Crystal	Space group	Case	Method	Result
SnClF	Pnma	-	rev-vdW-DF2	ω_max(Γ) without LO-TO splitting 329 1/cm; wavenumber of the most intense Raman band 198.9 1/cm
Cd₄ZnTe₅	R3m	-	r²SCAN	rigidity modulus 15 GPa; E-modulus 41 GPa
Sc₂Ni₂Zn (130)	P4/m	non-spin-polarized	r²SCAN	surface energy 1.5 J/m²
Ti₂GeO₆	P4₂/mnm	temperature: 300	r2SCAN+U+rVV10	maximum directional κ_L at room temperature from the r2SCAN+U phonon Boltzmann transport equation 11.03 W/(m·K); average lattice thermal conductivity of the isotopically pure crystal at room temperature (BTE, r2SCAN+U) 10.05 W/(m·K); Γ_4ph/Γ_total of heat-carrying phonons at room temperature (r2SCAN+U, BTE) 9.7 %; mean free path at which the normalized cumulative κ_ph reaches 0.5 at room temperature in r²SCAN+U BTE calculations 23.0 nm; r2SCAN+U phonon thermal conductivity in the a direction at room temperature from Boltzmann transport theory 9.34 W/(m·K); κ_lat,b (300 K, BTE, r²SCAN+U) 9.34 W/(m·K)
indium disilicate (In₂Si₂O₇)	P2₁/c	(010)-oriented surface	r²SCAN	ionization potential (IP) 7.6 eV
CsErO₂	P6₃/mmc	-	r²SCAN	volume per atom 18 Å³ per atom
MgIn2GeN4	Pmn21	temperature: 300, bands: hse06, carriers: holes, doping: 19	strained cells' stresses (r2SCAN+rVV10)	longitudinal elastic modulus (AMSET input) 246 GPa
Zn₂GeSiP₄	I-4	-	TASK	calculated energy difference ΔE_g between the smallest direct and fundamental band gaps in TASK 0.45 eV
ZrWMo	Imma	(031) surface	r²SCAN	WF 3.8 eV
K₂TcBr₆	Fm-3m	-	HSE	calculated smallest valence-to-conduction band separation at the same k-point 2.50 eV
BaGeTeO6	P312	-	r²SCAN	r2SCAN-BTE phonon thermal conductivity at room temperature, maximised over all directions 10.10 W/(m·K)
LuAl(BO₃)₂	R-3	-	HSE	ε_inf 3.09; frequency of the lowest-lying optic mode at the zone centre 144 1/cm; highest Γ-point phonon frequency including LO–TO splitting 1434 1/cm
ferrous orthosilicate (Fe₂SiO₄)	Pnma	-	r2SCAN+U	calculated band gap 2.5 eV
HfMoSb₄	Cm	-	r²SCAN	volume per atom 23 Å³ per atom
rhombohedral sodium azide	-	-	r2SCANh	volume per atom 14 Å³ per atom
CuAl₃As₂Se₂	P-4m2	-	HSE	κ_ph at room temperature along the most thermally conductive direction, from the BTE at the HSE06 level 11.52 W/(m·K)
CsErSe₂	R-3m	-	HSEsol	volumetric mass density 6.20 g/cm³; decomposition energy ΔE_d (compound minus competing phases) -85 meV/atom
MgBe₂Te₃	Cmc2₁	-	G0W0 with spin-orbit coupling	calculated band gap 3.5 eV
CaV₃O₈	P2₁/m	-	PBEsol+U	ε_inf 11.27; frequency of the lowest-lying optical mode 40 1/cm; highest Γ-point phonon frequency including LO–TO splitting 991 1/cm; polar coupling factor 1/ε(∞) − 1/ε(0) 0.0498
SrBON	P21/c	(10-2) surface	r²SCAN	surface energy 0.8 J/m²
Sr₂Pt₂Cd	Immm	-	r2SCAN+rVV10	volumetric mass density 9.20 g/cm³; decomposition energy ΔE_d (compound minus competing phases) -7 meV/atom; cohesive energy per atom 4.27 eV/atom; DOS(E_F) 0.45 per eV per atom
Ti₄NbC₄	C2/m	-	r²SCAN	rigidity modulus 160 GPa; E-modulus 385 GPa
CeCd(PO₄)₂	I-4m2	-	r2SCAN+rVV10	incompressibility 142 GPa
NaZn₂AlS₄	I-42m	-	Boltzmann equation in the hybrid HSE06	relative weight of the Wigner coherence term in κ_lat at room temperature (BTE with the HSE06 hybrid functional) 2.78 %; ratio of the largest to the smallest principal lattice thermal conductivity at room temperature calculated with the HSE06 hybrid functional 1.12; smallest principal value of the lattice thermal conductivity tensor at room temperature (HSE06) 6.01 W/(m·K); average frequency-normalised phonon broadening at room temperature at the HSE06 level 1.8 %; average lattice thermal conductivity at room temperature from the Boltzmann transport equation (HSE06) 6.50 W/(m·K)